enargite-type copper thiophosphate by PET-OMat-S (machine-learned potential) -> enthalpy of formation -0.3 eV atom⁻¹